Calculated properties

Task: estimate the r2SCAN meta-GGA result for SrZnO2 [Pnma].
Answer: electron Frohlich coupling 1.65, electron polaron binding 97 meV, electron polaron mass 0.46 m_e, hole Frohlich coupling 5.49, hole polaron binding 351 meV and mean longitudinal polar phonon 58 meV

Task: estimate the r2SCAN+rVV10 result for BaIn<sub>2</sub>Te<sub>2</sub>S<sub>2</sub> [Cccm, orthorhombic] (at 600 K).
Answer: frequency below which heat is carried in 100 nm grains (50%) 35 cm-1 and frequency below which heat is carried in 100 nm grains (90%) 110 cm-1

Q: What does r2SCAN + spin-orbit coupling give for holes in K2Ag4S3 [C2/m] (remark: The undoped crystal's own electrons and holes change the coefficient by 10 μV/K or more up to 10¹⁹ per cm³ at 600 K and up to 10¹⁹ at 900 K, and the second set's often at heavier doping and lower temperature too. Those values hang on the gap, and on giving electrons and holes the same relaxation time. r2SCAN usually makes a gap too narrow. HSE06 gives these bands a gap of 0.88 eV)?
A: The Seebeck coefficient at 900 K (doping 1e+18 per cm³) is 32 μV/K, the Seebeck coefficient at 900 K (doping 1e+19 per cm³) is 212 μV/K, the Seebeck coefficient at 900 K (doping 1e+20 per cm³) is 226 μV/K and the Seebeck coefficient at 900 K (doping 1e+21 per cm³) is 79 μV/K.

Task: estimate the r2SCAN + spin-orbit coupling result for n-type conduction in Ca<sub>11</sub>Al<sub>14</sub>O<sub>32</sub> [C2, monoclinic].
Answer: highest power factor over relaxation time (300 K) 3.0 ×10¹⁰ W/(m K² s), highest power factor over relaxation time (600 K) 8.4 ×10¹⁰ W/(m K² s) and highest power factor over relaxation time (900 K) 15 ×10¹⁰ W/(m K² s)